At the ωB97X-D3(BJ) level, the gas-phase abstraction W((CH3)3CN)2(N(CH3)2)2 + H → W(CH3C(CH2)(CH3)N)((CH3)3CN)(N(CH3)2)2 + H2 shows a W Hirshfeld charge (first product) of 0.65 e, a d(H–H) of the new bond in the second product of 0.76 angstrom and a Mayer BO (new H-H bond, product 2) of 1.00.